Calculated properties

Task: estimate the PBEsol (partly with r2SCAN force constants) + T-matrix and Boltzmann transport result for an interstitial H atom in 4H-SiC (space group P6_3mc, No. 186) (4H host, 1×10²⁰ defects per cm³ in charge state -1, scattering by free electrons and holes omitted) (remark: the same calculation in r2SCAN missed its lab check on dopants that give free carriers; the defect's scattering is probably a little low).
Answer: κ_lat perpendicular to c at 300 K 285 W/m-K and c-axis lattice thermal conductivity κ_L at 300 K 251 W/m-K